Simulation summary

According to r2SCAN+SOC, the neutral Cu vacancy ($\mathrm{V_{Cu}}$) in tetragonal intermetallic Pt$_{2}$CuAl (space group I4/mmm, #139) (supercell size: 32 atoms, reference: pure elements) (remark: doubtful: it includes the strain energy of another functional's geometry) has a formation energy of 0.73 eV.